DFT results

α-quartz SiO2, Ag_Si center, charge -2, spin 1/2, about C2 symmetry, nucleus: O with 1 Si at 1.56 Å and 1 Ag at 1.99 Å, 1.99 Å from the atom with the most spin, mean of 2 alike
functional: HSE
¹⁷O isotropic hyperfine coupling constant: -38.5 MHz
A_dip(¹⁷O) (A∥ = A_iso + 2A_dip): -18.0 MHz
Voronoi spin population of the atom: 0.107 electrons
atomic s spin population ρs (PAW sphere): 0.005 electrons
spin-up minus spin-down p occupation in the atom's PAW sphere: 0.087 electrons